DFT results

Within HSE06 on r2SCAN geometries, a Ga atom (bonded to 5 O at 1.83 to 2.03 Å) in amorphous InGaZnO$_{4}$ quenched at 270 K/ps (pristine structure from quench run 1) (remark: such values missed their lab check; a learned potential made the glass) is found to have a nuclear quadrupole coupling constant C_Q of ⁷¹Ga of -10.0 MHz.